Simulation summary

Compound & Functional & Remark & Result \\
\hline
CuZn(110) on Al-ended Ta2AlC(0001) (211 MAX structure) & r2SCAN+rVV10 & - & work of separation 3.02 J/m²; work of adhesion (at most twice the metal's surface energy) 3.02 J/m²; contact angle 29 degrees; spacing 2.11 Å \\
CaIn$_2$P$_2$(10$\bar{1}$2) deposited on Sr$_2$TiO$_4$(001) & r2SCAN+rVV10 & - & work of separation 1.09 J/m²; shortest distance across 1.69 Å; interface dipole 3.36 eV \\
ZnGeN$_2$(010) deposited on cubic HfO$_2$(110) & r2SCAN+rVV10 & - & work of separation 1.78 J/m²; shortest distance across 1.73 Å; interface dipole 1.92 eV \\
TaB$_2$(10$\bar{1}$2) deposited on SrTe(100) & r2SCAN+rVV10 & this method failed a lab check: work of separation & work of separation 1.34 J/m² \\
Fm-3m LaSe(100) on Fm-3m Co2MnSn(100) & r2SCAN+rVV10 & - & work of separation 2.16 J/m²; shortest distance across 2.15 Å; contact potential -1.90 eV \\
P-6m2 NbN(10-10) on C2/m NbSb2(20-1) & r2SCAN+rVV10 & - & work of separation 0.75 J/m²; shortest distance across 2.15 Å; contact potential 0.79 eV \\
La$_2$BiO$_2$(101) deposited on cubic ZnS(110) & r2SCAN+rVV10 & this method failed a lab check: work of separation & work of separation 0.68 J/m² \\
ferroelectric orthorhombic ZrO$_2$(210) deposited on Zn$_2$PN$_3$(100) & r2SCAN+rVV10 & - & work of separation 1.90 J/m²; shortest distance across 1.94 Å; interface dipole -0.39 eV \\
CdO(100) deposited on SnO(001) & r2SCAN+rVV10 & - & work of separation 0.50 J/m²; shortest distance across 3.13 Å; interface dipole 0.37 eV \\
P42/mnm TiO2(100) on P2/c GdTaO4(010) & r2SCAN+rVV10 & - & work of separation 1.39 J/m²; shortest distance across 1.97 Å; interface dipole 0.27 eV \\
Nb$_4$AlC$_3$(0001) deposited on CuGaTe$_2$(103) & r2SCAN+rVV10 & this method failed a lab check: work of separation & work of separation 2.56 J/m² \\
Os(0001) coating on MnP-type IrSi(010) & r2SCAN+rVV10 & - & work of separation 4.51 J/m²; work of adhesion (at most twice the metal's surface energy) 4.51 J/m²; contact angle 76 degrees; spacing 2.04 Å \\